Calculated properties

tetragonal (P42/nmc) HfO2 with Ba on 6.25% of the cation sites and Ta on 12.5% of the cation sites, stress-free, one quasi-random Hf26Ta4Ba2O64 cell by r2SCAN+rVV10 (remark: the tetragonal cell is distorted, and is tetragonal only on average) -> Ta effective coordination number 5.9, mean interatomic distance from Ta to its bonded neighbors 2.008 Å, Hf effective coordination number 6.4, mean interatomic distance from Hf to its bonded neighbors 2.127 Å, Ba effective coordination number 7.9, mean interatomic distance from Ba to its bonded neighbors 2.569 Å